formula	symmetry	case	functional	remark	lowest optical-branch frequency at the BZ center (negative for an imaginary mode) [cm⁻¹]
AlB2-type tantalum diboride	P6/mmm	+2.4% equibiaxial strain in (10$\bar{1}$0)	PBEsol	-	349.1
AuF2	Cmce	-	r2SCAN+D3(BJ)	doubtful	-120.0
Ca$_4$Sr$_2$TeSe$_5$	C2	-	SevenNet-l3i5+D3(BJ) (machine-learned potential)	-	75.63
GaMg$_3$O	Pm$\bar{3}$m	-	AM05	-	158.9
ZnIr$_3$	P4/mmm	-	r2SCAN	-	102.7
Hf5Pt3	P-4m2	+3% uniaxial strain along [001]	HSE06	-	57.96
cubic perovskite strontium ferrate(IV)	-	(110) biaxial strain, ε$_∥$ = +3%, ε$_⊥$ = 0	r2SCAN	-	94.27
ReIn	P6/mmm	on the lattice of MnIn	HISS	-	-64.92